DFT results

We ran r2SCAN meta-GGA on Ir-site Ru (site 1 of 2) in strontium iridium phosphide SrIr$_{2}$P$_{2}$ (P3$_{2}$, #145) (substituted fraction x = 1/18) and found that its ΔE$_{sub}$ is 0.3 eV.